Calculated properties

compound  symmetry  theory  result
ZrHf4SSe9  Cm, #8  r²SCAN+D3(BJ)  mean Hf–neighbor distance (6 nearest neighbors) 2.656 Å; mean Zr–neighbor distance (6 nearest neighbors) 2.648 Å
NbHfSe3Te  Pm, #6  r²SCAN+rVV10  mean Hf–neighbor distance (6 nearest neighbors) 2.704 Å
SnHf3Cd4O12  P-1, #2  r²SCAN  mean Hf–neighbor distance (6 nearest neighbors) 2.078 Å
TiHf2Se6  C2/m, #12  HSE06+D3  mean Hf–neighbor distance (6 nearest neighbors) 2.649 Å
Hf2TaTe6  C2/m  r²SCAN+D3(BJ)  mean Hf–neighbor distance (6 nearest neighbors) 2.867 Å
ordered Hf0.25Ti2.75N4  Pm, #6  HSE  mean Hf–neighbor distance (6 nearest neighbors) 2.175 Å; mean Ti–neighbor distance (6 nearest neighbors) 2.078 Å
TiWHf2Te8  C2/m, #12  r²SCAN+rVV10  mean Hf–neighbor distance (6 nearest neighbors) 2.850 Å
Zr2HfSe4  P1, #1  r²SCAN  mean Hf–neighbor distance (6 nearest neighbors) 2.719 Å
Zr3Hf3Sc2N8  Fmmm, #69  r²SCAN  mean Hf–neighbor distance (6 nearest neighbors) 2.256 Å
SnHfO4  Pnc2, #30  HSE  mean Hf–neighbor distance (6 nearest neighbors) 2.085 Å
NbHf2Te6  C2/m, #12  r²SCAN+D3(BJ)  mean Hf–neighbor distance (6 nearest neighbors) 2.865 Å
ReHf2S3Se2Te  Cm, #8  r²SCAN+rVV10  mean Hf–neighbor distance (6 nearest neighbors) 2.643 Å; mean Re–neighbor distance (6 nearest neighbors) 2.500 Å